* ZnInGaO4 (R3m), Ga-site Pb, ordered cell, q = +1, no phonon-electron scattering, n_def = 1e20 cm⁻³, isotropic average: HSE06 (partly with r2SCAN force constants) + T-matrix and Boltzmann transport (remark: the same calculation in r2SCAN missed its lab check on dopants that give free carriers; the defect's scattering is probably a little low; the real, disordered material conducts heat much less well) lattice thermal conductivity κL at 300 K including only the force-constant perturbation of the defect 22.9 W m⁻¹ K⁻¹
* reaction AlH3(N(CH3)3)* → AlH3* + N(CH3)3* on Al-terminated θ-CuAl2(001) precovered with 6.2 I per nm², lateral cell area: 1.46 nm²: rev-vdW-DF2 (remark: this method missed its lab check on clean surfaces' barriers; the surface itself rearranges; any barrier to entering the layer is left out; no saddle, and the path may rise further) barrier along the proposed path, relative to the gas-phase reactant -0.06 eV